DFT results

With DFT-HSE06, we obtain for Sn on Ge's site next to a vacancy of Si in zinc-blende SiGe (space group F-43m) (an ordered alloy, charge 0, spin 1, about C3v symmetry, nucleus: Si with 4 Ge at 2.40 Å, 6.09 Å from the atom with the most spin, mean of 6 alike) (remark: the ground state is unsure; probably depends on the cell's size; the isotropic part lacks core polarization) an isotropic HFCC of ²⁹Si of -2.64 MHz and a silicon-29 dipolar hyperfine coupling constant (A∥ − A$_{iso}$)/2 of -0.93 MHz. With ωB97M-V/SMD//B3LYP-D4, we obtain for aqueous-phase Ge–O bond scission by HF + H$_{3}$O⁺ in the SiGe model cluster Ge(SiH$_{3}$)$_{3}$-OH (associative route in 1 M pre-associated etchant with 3 extra explicit solvent waters) (remark: this method missed its lab check) a ΔG of the reactant complex vs. separated reactants (25 °C) of 6.8 kJ mol⁻¹, a ΔG(INT) vs. separated reactants (adduct, 25 °C) of 6.9 kJ mol⁻¹ and a G(product complex) − G(separated reactants) at 25 °C of 0.0 kJ mol⁻¹. With HSE06-D3(BJ)//r2SCAN+rVV10, we obtain for the reaction O-WF5* + H2Se → O-WF4(SeH)* + HF (co-reactant's ligand exchange; following O-H* + WF6 → O-WF5* + HF; the grafted W is bonded to one O of the surface) on α-cristobalite SiO2(101) with 4.9 single silanols per nm² (1.63 nm² cell) a calculated gap between the highest occupied and lowest unoccupied levels of the unreacted thin slab (surface states included) of 4.51 eV, a highest occupied level of the slab relative to the vacuum level before the reaction of -9.41 eV, an energy of the slab's lowest unoccupied state relative to the vacuum level before reaction of -4.90 eV, a calculated energy gap of the thin slab including surface states at the reaction's saddle point of 3.36 eV, a calculated thin-slab E$_{g}$ including surface states after reaction and desorption of any gaseous byproduct of 2.97 eV and a slab HOMO energy vs. vacuum after reaction (any gas-phase product removed) of -7.87 eV. Calculations on the SiCl$_{4}$* → SiCl$_{3}$* + Cl* step on Si-terminated C54-TiSi$_{2}$(111) at an Cl precoverage of 10.3 nm⁻² (1.36 nm² of surface per periodic cell) with r2SCAN+rVV10//rev-vdW-DF2 (remark: the same calculation in rev-vdW-DF2 missed its lab check on clean surfaces' barriers; the surface itself rearranges; the layer rearranges into a lower form than its reference; an adsorbed state may be short-lived; the layer has a lower arrangement that the search missed; the barrier may be too high, as the path starts above the reactants' lowest state; counts from the reactant's rearranged layer; the top may be too high, as its layer is in a higher form than the reactant's; may include a further rebuilding of the surface; the barrier may be too low, as DFT didn't follow the whole path) yield a forward activation barrier from the adsorbed reactant of 2.35 eV. With ωB97X-D3(BJ), we obtain for the product complex of the gas-phase protolysis Ru(acac)3 + HCl → Ru(acac)2Cl + Hacac (doublet; Hacac: acetylacetone (enol), acac: acetylacetonate) a d(Ru–O) for the bond broken by the reaction of 2.09 Å, a ruthenium-oxygen bond order from Mayer analysis for the bond that the reaction breaks of 0.28, a d(H–Cl) for the bond broken by the reaction of 4.19 Å, a hydrogen-chlorine bond order from Mayer analysis for the bond that the reaction breaks of 0.00, a separation of the ruthenium and chlorine atoms between which the reaction forms a bond of 2.31 Å and a Mayer bond order of the new Ru–Cl bond made by the reaction of 0.92. With RPBE//rev-vdW-DF2, we obtain for the reaction TaI5(g) + (CH3)2NNH2(g) → TaN(s) + HCN(g) + 2 H2(g) + 5/2 I2(g) + CH3(g) (remark: this method missed its lab check, putting depositions too far uphill) a reaction energy (electronic) of 3.83 eV, a free energy change of the reaction at 200 °C, 1 bar of each gas of 0.28 eV, a free energy change of the reaction at 300 °C, 1 bar of each gas of -0.31 eV and a free energy change of the reaction at 400 °C, 1 bar of each gas of -0.90 eV. Calculations on near-surface O diffusion into the Si-terminated ZrSi$_{2}$(021) slab (axes c < a < b, 1.6 O atoms/nm², from its most stable site up to 2.58 Å deep to that 2.58 to 5.16 Å deep) with r2SCAN+rVV10 on rescaled rev-vdW-DF2 geometries (remark: not checked against measurements; not the effective barrier, as the route passes a lower minimum that would trap the atom) yield a transition-state energy relative to the initial state, excluding zero-point energy of 1.21 eV. With HSE06 on r2SCAN geometries, we obtain for a Ga atom (bonded to 4 O; to 5 O without the defect; 2.58 Å from the defect) at an O vacancy (charge +2; the missing O was bonded to 1 In and 2 Ga; nearest metals In at 2.4 Å, Ga at 2.5 Å, Ga at 2.6 Å, Ga at 2.8 Å and Ga at 3.2 Å) in amorphous In-Ga-O with In:Ga = 1:2 (remark: such values missed their lab check; a learned potential made the glass; includes a lasting rearrangement of the glass; the sign means little, as η is near 1) a nuclear quadrupole coupling constant C_Q of ⁷¹Ga of -26.4 MHz. Calculations on the band of the antisymmetric Hf-N stretch of NH2 bonded to Hf (mixed with the rock of NH2 bonded to Hf; the lower in wavenumber of 2 such; one mode per cell) at the reacting site after the step N-H* + N-Hf(NH2)3* → (N)2Hf(NH2)2* + NH3 (earlier: HfCl4 binds at N-H and loses Cl as HCl, then NH3 replaces the grafted group's Cl with NH2, releasing HCl (three times)) on β-Si$_{3}$N$_{4}$(0001) with 6.0 NH$_{2}$/nm² and 6.0 NH/nm² (cell covering 1.5 square nanometres) with rev-vdW-DF2 (remark: not checked against measurements; the product may have lower forms) yield an integrated IR absorption intensity per cell, polarised along the surface normal of 2.2 km/mol. Calculations on a C$_{As}$-v$_{As}$ pair in GaAs (charge -1, spin 1/2, about C1 symmetry, nucleus: Ga with 3 As at 2.50 to 2.61 Å and 1 Ga at 2.84 Å, 3.56 Å from the atom with the most spin) with PBEsol on HSE06 geometries (remark: this charge is never the stable one; the isotropic part lacks core polarization) yield a ⁶⁹Ga isotropic hyperfine coupling of 247 MHz and an anisotropic part (A∥ − a$_{iso}$)/2 of the ⁶⁹Ga hyperfine interaction of 6.53 MHz. Calculations on Sn$_{C}$ in AlTa$_{2}$C (space group P6$_{3}$/mmc) with RPBE on r2SCAN geometries (remark: not checked against measurements) yield a Sn impurity formation energy, referenced to bulk Sn and diamond of 9.06 eV. Calculations on Ta impurity in MoC (space group P$\bar{6}$m2) (chemical potentials bounded by the elemental phases or spontaneous vacancy formation, competing compounds not considered) with DFT-r2SCAN (remark: this method missed its lab check) yield an activation energy for Mo-vacancy-mediated diffusion at equilibrium under Mo-rich conditions, referenced to the most stable site of 8.81 eV and a Q (V_Mo mechanism, equilibrium, C-rich, from the most stable site) of 8.38 eV.